| crystal | space group | system | functional | result |
|---|---|---|---|---|
| LiBa4CuC2O10 | I-42m | +1.5% uniaxial strain along [100] | GLLB-SC | calculated minimum direct energy gap 2.744 eV |
| K2AsOF5 | I4mm | - | DFT-PBEsol | average electron effective mass 0.83 m0 |
| YScInN3 | I4mm | -0.8% biaxial strain in the (001) plane | DFT-PBEsol | V/N 12.6 Å^3/atom |
| Tl2Au2Se3S | Amm2 | uniaxial strain ∥ [010]: -1.2% | MACE-MPA-0 (machine-learned potential) | V/N 29.4 Å^3/atom |
| Sn2Ge2SSe3 | R3m | - | HSEsol | V/N 23.8 Å^3/atom |
| Al2Si2TeS | P2/m | - | rVV10 | V/N 24.9 Å^3/atom |
| ordered Ga0.4Al0.6P | R3m | pressure: 4 GPa | DFT-r2SCAN | static dielectric constant ε_0 10.0 |
| cubic MnZrF6 | Fm-3m | +1% biaxial strain in the (001) plane, other dimensions held | DFT-HSE06 | highest spin magnetic moment among all atomic sites 4.490 Bohr magnetons; strain energy 2.020 meV atom⁻¹; mean in-plane normal stress in the tension-positive convention 1.775 GPa |